1. polar orthorhombic Hf0.5Zr0.5O2 (space group 29) with cation-site Eu at 18.8% and compensating O vacancies on 4.69% of the O sublattice, stress-free, one quasi-random Hf13Zr13Eu6O61 cell, uniform polarization reversal through the tetragonal structure: HSE06 on r²SCAN+rVV10 geometries (remark: not checked against measurements; the polar phase is strongly distorted; a more distorted form of the stress-free polar phase is lower; the tetragonal structure is distorted; the reversed state isn't stable) barrier to the t-phase 5.0 meV per formula unit
2. polar orthorhombic (Pca21) ZrO2 with Sr on 6.25% of the cation sites and compensating vacancies on 3.12% of the O sites, (001) film at -2% biaxial strain, one quasi-random Zr30Sr2O62 cell, uniform polarization reversal through the tetragonal structure: HSE06 on r²SCAN+rVV10 geometries (remark: not checked against measurements; the tetragonal structure is distorted; the reversed state isn't stable) barrier to the t-phase 24.2 meV per formula unit
3. polar orthorhombic (Pca21) Hf0.25Zr0.75O2 with Ga on 12.5% of the cation sites and compensating vacancies on 3.12% of the O sites, stress-free, one quasi-random Zr21Hf7Ga4O62 cell, uniform polarization reversal through the tetragonal structure: r²SCAN+rVV10 (remark: not checked against measurements; the polar phase is strongly distorted; the reversed state isn't stable) barrier to the t-phase 8.6 meV per formula unit
4. polar orthorhombic Hf0.5Zr0.5O2 (space group 29) with cation-site Y at 12.5% and compensating O vacancies on 3.12% of the O sublattice, (111) film at +2% biaxial strain, one quasi-random Hf14Zr14Y4O62 cell, uniform polarization reversal through the tetragonal structure: HSE06 on r²SCAN+rVV10 geometries (remark: not checked against measurements; the polar phase is strongly distorted; the tetragonal structure is distorted; the reversed state isn't stable) barrier to the t-phase 8.1 meV per formula unit
5. Pca2_1 Hf0.5Zr0.5O2:(Al,Gd) with 6.25% Al and 6.25% Gd on the cation sublattice and 3.12% charge-compensating V_O on the O sublattice, stress-free, one quasi-random Hf14Zr14Al2Gd2O62 cell, uniform polarization reversal through the tetragonal structure: r²SCAN+rVV10 (remark: not checked against measurements; the tetragonal structure is distorted; the reversed state isn't stable) barrier to the t-phase 8.4 meV per formula unit